First-principles data

crystal & system & functional & remark & result \\
\hline
dissociation of adsorbed SiH3CH3 into adsorbed CH3 and SiH3 on Si-terminated C49 TiSi2(021) (lattice parameters a < c < b) & - & harmonic transition-state theory on RPBE//rev-vdW-DF2 & - & log10 of the reverse reaction rate per site in s⁻¹ at unit coverages and 300 °C -8.5; log10 of the reactive sticking coefficient at 300 °C -20.7 \\
dissociation of adsorbed SiH2I2 into adsorbed SiH2I and I on Mo(321) & - & harmonic transition-state theory on r2SCAN+rVV10//rev-vdW-DF2 & the same calculation in rev-vdW-DF2 missed its lab check on barriers; it probably has a faster way to split; no saddle, as the path falls straight to the products; a reactant or product has no intact minimum; further bonds break past the saddle & log10 of the reverse reaction rate per site in s⁻¹ at unit coverages and 300 °C 12.9 \\
reaction Al(iPr-amd)(CH3)2* → Al(CH3)2* + iPr-amd* on Cu(111) & iPr-amd: N,N'-diisopropylacetamidinate & harmonic transition-state theory on RPBE//rev-vdW-DF2 & - & log10 of the reverse reaction rate per site in s⁻¹ at unit coverages and 300 °C 6.2; log10 of the reactive sticking coefficient at 300 °C -27.9 \\
*Si3H8 → *SiH3SiHSiH3 + *H on TaSi2(10-12) (Si-terminated) & - & harmonic transition-state theory on rev-vdW-DF2 & this method missed its lab check on barriers; an adsorbate has partly split; the barrier may be too low, as DFT didn't follow the whole path; it probably has a faster way to split & log10 of the reverse reaction rate per site in s⁻¹ at unit coverages and 300 °C 4.7 \\
reaction CO* → C* + O* on Rh(111) precovered with 4.0 CHC per nm² & supercell area of 1.01 nm² & harmonic transition-state theory on r2SCAN+rVV10//rev-vdW-DF2 & the same calculation in rev-vdW-DF2 missed its lab check on clean surfaces' barriers; the surface itself rearranges; the layer rearranges into a lower form than its reference; the barrier may be too high, as the path starts above the reactants' lowest state; the layer rearranges into a higher form than its reference, and a lower one may exist; the slab's lower magnetic state isn't used & log10 of the reverse reaction rate per site in s⁻¹ at unit coverages and 300 °C -4.1 \\
Al–I scission in adsorbed Al(N(CH3)2)2I yielding surface-bound Al(N(CH3)2)2 and I fragments on Al/Sc-terminated Al3Sc(111) & - & harmonic transition-state theory on RPBE//rev-vdW-DF2 & no saddle, as the path falls straight to the products & log10 of the reverse reaction rate per site in s⁻¹ at unit coverages and 300 °C 6.9; log10 of the reactive sticking coefficient at 300 °C -2.3 \\
the reaction COOH* → CO2* + H* on Si-terminated hexagonal MoSi2(10-11) & - & harmonic transition-state theory on optB88-vdW//rev-vdW-DF2 & the same calculation in rev-vdW-DF2 missed its lab check on barriers & log10 of the reverse reaction rate per site in s⁻¹ at unit coverages and 300 °C 3.2 \\
breakdown of Zn(C2H5)Cl already adsorbed on cobalt (0001) into ZnCl* and C2H5* & - & harmonic transition-state theory on r2SCAN+rVV10//rev-vdW-DF2 & the same calculation in rev-vdW-DF2 missed its lab check on barriers; only an estimate, as no saddle converged; a reactant or product has no intact minimum & log10 of the reverse reaction rate per site in s⁻¹ at unit coverages and 300 °C 3.8 \\
SiF2I* → SiFI* + F* on Ni/Si-terminated NiSi(111) & - & harmonic transition-state theory on rev-vdW-DF2 & this method missed its lab check on barriers; the surface itself rearranges; an adsorbate has partly split & log10 of the reverse reaction rate per site in s⁻¹ at unit coverages and 300 °C 1.7 \\
reaction of adsorbed MoF6 with adsorbed H to produce adsorbed MoF5 and HF on the Mo/N-terminated (001) surface of β-Mo2N & - & harmonic transition-state theory on r2SCAN+rVV10//rev-vdW-DF2 & the same calculation in rev-vdW-DF2 missed its lab check on barriers; may include the slab's own magnetism; the saddle has no imaginary mode on a rigid slab; a lower path, on which other bonds change too, may exist; a lower minimum than the products' lies just after the saddle & log10 of the reverse reaction rate per site in s⁻¹ at unit coverages and 300 °C -8.8 \\
the reaction TiCpCl3* + Al* → TiCpCl2* + AlCl* on Al-terminated Al3Ti(110) & - & harmonic transition-state theory on optB88-vdW//rev-vdW-DF2 & the same calculation in rev-vdW-DF2 missed its lab check on barriers; a lower path, on which other bonds change too, may exist & log10 of the reverse reaction rate per site in s⁻¹ at unit coverages and 300 °C -0.8 \\
reaction Co(tmeda)(C2H5)Cl* → Co(tmeda)Cl* + C2H5* on Al/Co-terminated CoAl(110) & tmeda: tetramethylethylenediamine & harmonic transition-state theory on RPBE//rev-vdW-DF2 & a lower path, on which other bonds change too, may exist; no saddle, as the path falls straight to the products & log10 of the reverse reaction rate per site in s⁻¹ at unit coverages and 300 °C 0.6 \\
the reaction Ru(C6H6)(chd)* → Ru(chd)* + C6H6* on Al-terminated RuAl(100) & chd: 1,3-cyclohexadiene & harmonic transition-state theory on RPBE//rev-vdW-DF2 & only an estimate, as no saddle converged & log10 of the reverse reaction rate per site in s⁻¹ at unit coverages and 300 °C -16.6; log10 of the reactive sticking coefficient at 300 °C -20.4 \\
H transfer to the surface, SiH3OC(CH3)(CHC(CH3)(O))* → SiH2OC(CH3)(CHC(CH3)(O))* + H*, on Si-terminated NiSi2(111) & - & harmonic transition-state theory on r2SCAN+rVV10//rev-vdW-DF2 & the same calculation in rev-vdW-DF2 missed its lab check on barriers & log10 of the reverse reaction rate per site in s⁻¹ at unit coverages and 300 °C -0.4; log10 of the reactive sticking coefficient at 300 °C 0.0 \\
the reaction MoBr4* + SiCl3* → MoBr3* + SiBrCl3* on Si-terminated Mo3Si(110) & - & harmonic transition-state theory on RPBE//rev-vdW-DF2 & an adsorbed state has a lower form, perhaps behind a barrier; a lower minimum than the products' lies just after the saddle & log10 of the reverse reaction rate per site in s⁻¹ at unit coverages and 300 °C 8.2 \\
the reaction Ta(NH)Cl4* → Ta(NH)Cl3* + Cl* on N-terminated ε-TaN(10-11) & - & harmonic transition-state theory on rev-vdW-DF2 & this method missed its lab check on barriers; the path may not begin at the reactant's pose & log10 of the reverse reaction rate per site in s⁻¹ at unit coverages and 300 °C 1.1 \\
reaction Ru(EtCp)(dmpd)* → Ru(dmpd)* + (EtCp)* on Ru(0001) & dmpd: 2,4-dimethylpentadienyl & harmonic transition-state theory on r2SCAN+rVV10//rev-vdW-DF2 & the same calculation in rev-vdW-DF2 missed its lab check on barriers; a lower path, on which other bonds change too, may exist; DFT didn't follow the whole path; the saddle is mainly another motion than the bond's breaking & log10 of the reverse reaction rate per site in s⁻¹ at unit coverages and 300 °C -19.8; log10 of the reactive sticking coefficient at 300 °C 0.0 \\
*SiBr3I → *SiBr3 + *I on NbSi2(10-12) (Si-terminated) & - & harmonic transition-state theory on RPBE//rev-vdW-DF2 & - & log10 of the reverse reaction rate per site in s⁻¹ at unit coverages and 300 °C 0.7; log10 of the reactive sticking coefficient at 300 °C -9.1 \\
cleavage of a bond to I in SiI3N(C(CH3)(NCH3))(CH3)* forming SiI2N(C(CH3)(NCH3))(CH3)* and I* on CsCl-type RuSi(110) terminated by a mixed Ru/Si layer & - & harmonic transition-state theory on RPBE//rev-vdW-DF2 & - & log10 of the reverse reaction rate per site in s⁻¹ at unit coverages and 300 °C -7.9; log10 of the reactive sticking coefficient at 300 °C -18.7 \\
the reaction WO2Cl2* → WOCl2* + O* on Si-terminated tetragonal WSi2(112) & - & harmonic transition-state theory on RPBE//rev-vdW-DF2 & the surface itself rearranges; an earlier saddle may be higher; it probably has a faster way to split & log10 of the reverse reaction rate per site in s⁻¹ at unit coverages and 300 °C 5.6 \\
breakdown of SiH(CH3)3 already adsorbed on tungsten (110) into SiH(CH3)2* and CH3* & - & harmonic transition-state theory on rev-vdW-DF2 & this method missed its lab check on barriers; the path may rise further; it probably has a faster way to split; only an estimate, as no saddle converged; a reactant or product has no intact minimum & log10 of the reverse reaction rate per site in s⁻¹ at unit coverages and 300 °C 1.4 \\
cyclo[CH2CH2CH2CHCH]* -> cyclo[CH2CH2CHCHCH]* + H* on Al-terminated Al3Ta(110) & - & harmonic transition-state theory on rev-vdW-DF2 & this method missed its lab check on barriers; a lower minimum than the products' lies just after the saddle & log10 of the reverse reaction rate per site in s⁻¹ at unit coverages and 300 °C 5.3 \\
reaction Cu(CH3CH(CH2)CH3)* → Cu* + CH3CH(CH2)CH3* on Al-terminated θ-CuAl2(001) & - & harmonic transition-state theory on rev-vdW-DF2 & this method missed its lab check on barriers; the surface itself rearranges & log10 of the reverse reaction rate per site in s⁻¹ at unit coverages and 300 °C 8.2 \\
reaction SiCl2N(C(CH3)(NCH3))(CH3)* → SiClN(C(CH3)(NCH3))(CH3)* + Cl* on Sc/Si-terminated ScSi(010) (axes c < a < b) & - & harmonic transition-state theory on r2SCAN+rVV10//rev-vdW-DF2 & the same calculation in rev-vdW-DF2 missed its lab check on barriers; the program warned about an electronic state & log10 of the reverse reaction rate per site in s⁻¹ at unit coverages and 300 °C 0.8 \\